Calculated properties

We ran HSE06 on NiZrF6 (space group Fm-3m) (+1.5% biaxial strain in the (001) plane) and found that its largest local magnetic moment (spin contribution) is 1.824 Bohr magnetons, its elastic strain energy is 4.836 meV/atom and its average of the two in-plane principal stresses (tension taken as positive) is 3.053 GPa. When LiCaCoH6 (space group F-43m) is calculated with r2SCAN (remark: without LO-TO splitting), the maximum zone-center phonon frequency (no LO-TO splitting) is 1906 1/cm. When CsLaSeTe (space group R3m) is calculated with PBEsol, the cell volume per atom is 38.1 Å³/atom. When Mg2Zn2S3Te (space group R3m) is calculated with HSE06 (remark: without LO-TO splitting), the maximum zone-center phonon frequency (no LO-TO splitting) is 395 1/cm. When BeZnS2 (space group P-4m2) is calculated with PBEsol, the incompressibility is 88 GPa. We ran BEEF-vdW on TiW3S6Te2 (space group P3m1) and found that its cell volume per atom is 21.5 Å³/atom. When ScNiCu (space group Imma) is calculated with PBEsol, the heat of formation is -0.39 eV atom⁻¹. When Ba2LaTaO6 (space group Fm-3m) is calculated with HSE06+BSE (remark: doubtful), the binding energy of the lowest zero-momentum exciton is 0.756 eV and the n_BSE(589 nm) is 2.135. When BaZrSi2O7 (space group C2) is calculated with r2SCAN, the ρ is 4.440 g/cc, the average distance from each atom to its closest neighbor is 1.748 Å, the unit-cell parameter a is 7.191 Å, the lattice parameter b is 8.854 Å, the c is 4.717 Å and the conventional unit-cell parameter β is 98.85 °. When ZnBiS2Cl (space group C2/m) is calculated with WC, the heat of formation is -0.76 eV atom⁻¹. We ran PBEsol+DMFT on Ta2NbWC3 (space group R3m) and found that its largest paramagnetic-state d-shell local moment at long times is 0.000 Bohr magnetons, its largest instantaneous d-shell magnetic moment is 1.652 Bohr magnetons and its quasiparticle mass enhancement 1/Z is 1.011. We ran r2SCAN on CuSnF6 (space group P-1) (-4.5% uniaxial strain along [010]) and found that its lowest Γ-point phonon frequency excluding acoustic modes (imaginary reported as negative) is 118.1 1/cm. We ran MACE-MPA-0+D3(BJ) (machine-learned potential) on YInSe3 (space group P3m1) (remark: without LO-TO splitting) and found that its maximum zone-center phonon frequency (no LO-TO splitting) is 247 1/cm. We ran r2SCAN on SrScInSnO6 (space group R3) and found that its lowest Γ-point phonon frequency excluding acoustic modes (imaginary reported as negative) is 121.5 1/cm, its relative permittivity εr (electronic contribution, averaged over directions) is 4.046, its direction-averaged n(0) is 2.011 and its Δn (ne − no) is -0.067. When ordered CaGa0.5Al0.5 (space group R3m) (on the lattice of Ba2GaAl) is calculated with HSE06+D3(BJ) (remark: doubtful: differences from other cells or methods may come from unequal k-meshes, smearings or other settings; without LO-TO splitting), the maximum zone-center phonon frequency (no LO-TO splitting) is 321 1/cm. When Zr2TiS5Se (space group Cm) is calculated with rVV10, the lowest Γ-point phonon frequency excluding acoustic modes (imaginary reported as negative) is -28.10 1/cm.